Q: What does r2SCAN give for a neutral O interstitial in PtNi2B (Cmcm) (24-atom cell, from the pure elements)?
A: The E<sub>form</sub> is 0.56 eV.

Task: estimate the PBEsol result for a neutral Si-on-Mo antisite (site 1 of 3) in MoSiC2 (P1) (24-atom cell, from the pure elements) (remark: doubtful: it relaxed to a cell whose proportions differ from the given one's by over 8%).
Answer: E<sub>form</sub> 0.37 eV

Q: What does N12 give for neutral antisite Ge on the Si sublattice (Ge<sub>Si</sub>) (next to 3 Ge and 1 Si) in SnGe<sub>8</sub>Si<sub>3</sub> (Cm) (24-atom cell, from the pure elements) (remark: doubtful: it includes the strain energy of another functional's geometry)?
A: The E<sub>form</sub> is -0.07 eV.

Task: estimate the PET-OMAD-S (machine-learned potential) result for a neutral Zn vacancy (V<sub>Zn</sub>) in ordered Mg<sub>2.5</sub>Zn<sub>0.5</sub>Ag (Pbam) (32-atom cell, from the pure elements).
Answer: E<sub>form</sub> 0.42 eV

Q: What does r2SCAN+D3(BJ)-ATM give for neutral interstitial Cd (Cd<sub>i</sub>) in CdHg<sub>5</sub>STe<sub>5</sub> (Cm) (36-atom cell, from the pure elements) (remark: doubtful: it includes the strain energy of another functional's geometry)?
A: The E<sub>form</sub> is 0.64 eV.

Task: estimate the r2SCAN result for a neutral Ta vacancy (V<sub>Ta</sub>) in ordered Ta<sub>0.5</sub>Nb<sub>0.5</sub>W<sub>0.5</sub>Mo<sub>0.5</sub> (F-43m) (32-atom cell, from the pure elements).
Answer: E<sub>form</sub> 5.05 eV

Q: What does r2SCAN give for neutral Cu in an interstitial position (Cu<sub>i</sub>) in CdHgZnS<sub>3</sub> (P3m1) (24-atom cell, from the pure elements)?
A: The E<sub>form</sub> is 1.59 eV.

Task: estimate the PBEsol result for neutral C in an interstitial position (C<sub>i</sub>) in Zr<sub>3</sub>B<sub>4</sub> (Immm) (35-atom cell, B-rich).
Answer: E<sub>form</sub> -0.10 eV

Q: What does r2SCAN give for a neutral O vacancy (site 3 of 4) in NaNpCO5 (Pmn21) (32-atom cell, from the pure elements) (remark: doubtful: it includes the strain energy of another functional's geometry)?
A: The E<sub>form</sub> is 5.06 eV.

Task: estimate the MS1 result for a neutral La-on-Zr antisite in LaZr2CrN4 (P21/m) (32-atom cell, from the pure elements) (remark: doubtful: it includes the strain energy of another functional's geometry).
Answer: E<sub>form</sub> 1.42 eV

Q: What does HSE06 give for a neutral F vacancy (site 1 of 2) in Fr2AsOF5 (I4mm) (36-atom cell, from the pure elements) (remark: doubtful: it includes the strain energy of another functional's geometry)?
A: The E<sub>form</sub> is 4.14 eV.

Q: What does SevenNet-l3i5 (machine-learned potential) give for neutral antisite Br on the Au sublattice (Br<sub>Au</sub>) in Cs<sub>4</sub>AuBr<sub>3</sub> (Cmmm) (32-atom cell, from the pure elements)?
A: The E<sub>form</sub> is -3.15 eV.